{"compound": "Gd2SCl4", "space_group": "C2/c", "method": "r2SCAN and HSE06", "highest longitudinal-optic (LO) polar mode frequency [1/cm]": 326}
{"compound": "PdNi3Ti2HfAs4", "space_group": "Pm", "system": "T = 600 K", "method": "DFT-r2SCAN", "phonon frequency below which 50% of the heat is carried [1/cm]": 46, "phonon frequency below which 90% of the heat is carried [1/cm]": 93}
{"compound": "CaBiB2O6", "space_group": "R-3", "method": "DFT-r2SCAN", "average on-site harmonic force constant for calcium [N/m]": 121, "average on-site harmonic force constant for bismuth [N/m]": 240, "average on-site harmonic force constant for boron [N/m]": 572, "average on-site harmonic force constant for oxygen [N/m]": 281}
{"compound": "ScZrTaO6", "space_group": "P42nm", "method": "DFT-r2SCAN", "highest longitudinal-optic (LO) polar mode frequency [1/cm]": 804}
{"compound": "Sn2P3O10", "space_group": "P21/m", "method": "DFT-r2SCAN", "remark": "has imaginary modes; without LO-TO splitting", "top zone-centre optical mode [1/cm]": 1167}
{"compound": "Pt8V", "space_group": "I4/mmm", "system": "T = 300 K", "method": "DFT-r2SCAN", "phonon frequency below which 50% of the heat is carried [1/cm]": 62, "phonon frequency below which 90% of the heat is carried [1/cm]": 133}
{"compound": "Dy2CuS2O14Te2", "space_group": "P-1", "method": "r2SCAN and HSE06", "vibrational frequency with the highest IR intensity [1/cm]": 1188, "integrated molar absorption coefficient of the strongest IR band [km/mol]": 2362, "total integrated IR intensity [km/mol]": 14537, "highest longitudinal-optic (LO) polar mode frequency [1/cm]": 1252}
{"compound": "sodium tetrachlorogallate", "space_group": "P212121", "method": "r2SCAN+rVV10", "vibrational free energy at 50 K [meV atom⁻¹]": 30, "vibrational free energy at 100 K [meV atom⁻¹]": 25, "vibrational free energy at 200 K [meV atom⁻¹]": 2, "vibrational free energy at 298 K [meV atom⁻¹]": -32, "vibrational free energy at 600 K [meV atom⁻¹]": -177, "vibrational free energy at 1000 K [meV atom⁻¹]": -428}